Calculated properties

hexagonal strontium osmium nitride Sr3OsN3 (space group P63/m, No. 176) by DFT (r2SCAN) -> largest spin moment within a sphere 0.55 μB
CoCmO3 (space group R-3c) by r2SCAN+U -> largest spin moment within a sphere 6.39 μB
orthorhombic Fe2YGeC (space group Cmcm, No. 63) by DFT (r2SCAN) -> largest spin moment within a sphere 1.99 μB, best other order less best altermagnet -182 meV per magnetic atom
monoclinic magnesium vanadium chloride MgVCl4 (space group P2/m, No. 10) by r2SCAN+U+rVV10 -> largest spin moment within a sphere 2.48 μB
rhombohedral Nb-Mn-Pt compound Nb2Mn3Pt (space group R-3m, No. 166) by DFT (r2SCAN) -> largest spin moment within a sphere 3.27 μB
Mn(N2H4)(SO4) (space group Pccn) by DFT (r2SCAN) -> largest spin moment within a sphere 4.24 μB, mean spin splitting in the top 1 eV of filled states 0.004 eV, mean spin splitting in the bottom 1 eV of empty states 0.002 eV, best other order less best altermagnet 0.5 meV per magnetic atom
C4H12N2O10P2V2 (space group P21/c) by r2SCAN+U+rVV10 -> largest spin moment within a sphere 0.71 μB, best other order less best altermagnet 0.0 meV per magnetic atom
trigonal potassium magnesium neptunium oxide K3MgNp2O9 (space group P3m1, No. 156) by r2SCAN+U -> largest spin moment within a sphere 1.01 μB
Zr6MnAs2 (space group P-62m) by DFT (r2SCAN) -> largest spin moment within a sphere 2.75 μB
cubic Eu-Sn compound EuSn3 (space group Pm-3m, No. 221) by DFT (r2SCAN) -> largest spin moment within a sphere 6.83 μB
trigonal thallium calcium molybdenum chloride TlCaMoCl6 (space group P-31c, No. 163) by r2SCAN+U+rVV10 -> largest spin moment within a sphere 2.16 μB
monoclinic cesium iron fluoride Cs7Fe4F15 (space group P21/c, No. 14) by r2SCAN+U -> largest spin moment within a sphere 3.41 μB, best other order less best altermagnet -3.2 meV per magnetic atom